Simulation summary

Within r²SCAN, an In atom (with a share of the trapped electrons; neighbours O at 2.15, 2.18, 2.31 and 2.35 Å; nearest metal Zn at 2.64 Å; 2.8 Å from the defect) at interstitial H (charge -1; as a hydroxyl; nearest metals Ga at 2.5 Å, In at 2.8 Å, Zn at 3.1 Å, Ga at 3.2 Å and Zn at 5.4 Å) in InGaZnO4 in a low-density amorphous state at 5.24 g/cm³ (remark: a learned potential made the glass; it may ionize in a larger cell; metals trap two of the electrons, and in HSE06 such forms are almost never as stable as charge +1; includes a lasting rearrangement of the glass) is found to have a Δns in the atomic sphere relative to the same atom without the defect of 0.18.